DFT results

compound  space group  case  functional  remark  result
(112̄0) hexagonal In₂Bi surface  P6₃/mmc  8.1 Å slab  PW91  -  DOS near E_F (about ±0.2 eV) 0.354 states/eV per atom
YGaSc3N5  Cm  -  TPSS  doubtful: it includes the strain energy of another functional's geometry  Y₂Sc₃N₅–Ga₂Sc₃N₅ mixing energy (C2/m endmembers as reference) 32.00 meV per atom